When AlYO2S [P4mm] ((001) plane strained biaxially by -3.6%, remaining dimensions unchanged) is calculated with PBEsol, the median energy of the optical transitions is 7.876 eV, the energy relative to the unstrained cell is 47.21 meV/atom and the mean in-plane stress, positive in tension is -15.61 GPa. When CaB2Se4 [I4/m] is calculated with PBEsol, the bulk modulus is 30 GPa. We ran rVV10 on HfTaAl [P63/mmc] (on the lattice of TiTaAl) and found that its density of states within about 0.2 eV of the Fermi level is 0.370 states/eV per atom. We ran HSE12s on Li8AuCu [I41/a] (ε_biax = -0.5% in the (001) plane) and found that its volume is 16.5 Å³/atom. When Pd3PtFe4 [P4/mmm] is calculated with MS1 (remark: doubtful: it includes the strain energy of another functional's geometry), the energy of formation is -0.21 eV/atom. We ran r2SCAN on Pd9Cr2Ti [P4/mmm] and found that its bulk modulus is 172 GPa. When Rh5Ta3 [Cmmm] is calculated with r2SCAN, the longest distance from Ta to its first shell of neighbours is 3.034 Å. When 1T-platinum disulfide [P-3m1] is calculated with TASK (remark: doubtful), the hole mass (harmonic mean over directions) is 0.553 m_e. We ran LDA on MnCdSe2 [R3m] (remark: not the ground state) and found that its energy of formation is -0.37 eV/atom. We ran r²SCAN+SOC on Nb2TiZr3Ge4 [Amm2] and found that its density of states within about 0.2 eV of the Fermi level is 0.444 states/eV per atom. We ran LDA (VWN) on cubic YOH [F-43m] and found that its hole mass (harmonic mean over directions) is 1.742 m_e. We ran AM05 on Al3Zn5La2 [P-4m2] (under 4.5 GPa pressure) (remark: doubtful) and found that its density of states within about 0.2 eV of the Fermi level is 0.384 states/eV per atom. When arsenic trisulfide (As2S3) [P21/m] (constrained to the Sb2S3 lattice) is calculated with r²SCAN+D3(BJ), the reflectance at 589 nm is 54.79 %, the refractive index at 589 nm is 3.412, the extinction coefficient at 589 nm is 3.275, the refractive index at 193 nm is 1.185 and the extinction coefficient at 193 nm is 1.665. Measurements on unstrained As2S3 (amorphous) find a refractive index of 2.4 (infrared). When Co6ZrP4 [P-6m2] is calculated with r2SCAN, the density is 7.623 g/cm³, the mean distance to the nearest neighbour is 2.241 Å, the lattice constant a is 6.441 Å, the lattice constant c is 3.448 Å and the mean distance from the Co site to its first shell of neighbours is 2.493 Å. We ran r2SCAN on CrInTe4 [P2/m] (on the lattice of CrAuTe4) and found that its density of states within about 0.4 eV of the Fermi level is 0.517 states/eV per atom and its largest spin moment on one atom is 3.100 μB. We ran PBEsol on Mn4BC [P4/mbm] and found that its lowest optical phonon at the zone centre (negative if imaginary) is -52.20 cm⁻¹. We ran PBEsol on NbHfZnC [P2/m] and found that its bulk modulus is 150 GPa. We ran r2SCAN on Zr2Ti2O [P4/mmm] and found that its density of states within about 0.2 eV of the Fermi level is 0.998 states/eV per atom, its shear modulus (Hill average) is 73.26 GPa, its Young's modulus (Hill average) is 187.8 GPa, its elastic constant C11 is 240.1 GPa, its elastic constant C12 is 84.11 GPa and its elastic constant C13 is 106.3 GPa. We ran PBEsol on magnesium nitride (Mg3N2) [P63/mmc] and found that its bulk modulus is 113 GPa. When FeCoPt5 [R3m] is calculated with PET-OMat-S (machine-learned potential), the shear modulus (Hill average) is 76.40 GPa, the Young's modulus (Hill average) is 202.3 GPa, the elastic constant C11 is 333.0 GPa, the elastic constant C12 is 137.4 GPa, the elastic constant C13 is 120.5 GPa and the elastic constant C33 is 306.1 GPa. When Sr3Sb2P [P-62m] is calculated with TM, the volume is 33.5 Å³/atom. We ran SevenNet-0 (machine-learned potential) on CrMn5 [Cmmm] and found that its volume is 11.0 Å³/atom. We ran HSE06 on Rh2Nb [I4/mmm] and found that its calculated band gap is 0.00 eV. When Al2Ir3Mn [P-3m1] (under 10 GPa pressure) is calculated with r2SCAN, the density of states within about 0.2 eV of the Fermi level is 0.325 states/eV per atom, the spin polarisation near the Fermi level is 66.82 % and the largest spin moment on one atom is 3.604 μB. When RuAsP [P2/m] is calculated with WC (remark: doubtful: it includes the strain energy of another functional's geometry), the energy of formation is -0.50 eV/atom. When SrHOI [P63mc] is calculated with SevenNet-0 (machine-learned potential), the energy of formation is -1.94 eV/atom. When C8H10N2O3 [Cc] (under 2 GPa pressure) is calculated with r²SCAN+D3(BJ), the lowest optical phonon at the zone centre (negative if imaginary) is 65.86 cm⁻¹. We ran r2SCAN on Cd5S2Se2Te [P1] (Cm ordering, 58% unlike pairs) (remark: doubtful: this method may have relaxed the cell to another structure than the given one) and found that its density of states within about 0.4 eV of the Fermi level is 0.096 states/eV per atom and its energy relative to the C2/m order is 0.155 meV/atom. When Tl5Ir2Ba [Immm] (under 4.5 GPa pressure) is calculated with PBEsol, the density of states within about 0.2 eV of the Fermi level is 0.432 states/eV per atom. We ran HSE06 on Ag6Au2Fe [C2/m] and found that its energy of formation is 0.00 eV/atom. When AlGaP2 [P3m1] (ε_biax = -1% in the (0001) plane) is calculated with PBEsol, the lowest optical phonon at the zone centre (negative if imaginary) is 85.25 cm⁻¹, the mean electronic relative permittivity is 9.407 and the long-wavelength refractive index (mean over directions) is 3.067. We ran PET-OMat-S (machine-learned potential) on GaCd5Mn2 [Pbam] and found that its energy of formation is 0.13 eV/atom.